DFT results

GaSiZr₄ (I422)
functional: r²SCAN+SOC
volume per atom: 19.9 Å³/atom

BaTaO3 (Pm-3m)
functional: PBEsol
E_form: -2.96 eV per atom

CuNi₂Ti₅ (I4/mmm)
functional: HSE06
N(E) within ~0.4 eV of EF: 1.094 states/eV per atom

C₆Si₄TaW (P3m1)
functional: SevenNet-0 (machine-learned potential)
remark: without LO-TO splitting
ω_max(Γ): 814 cm^-1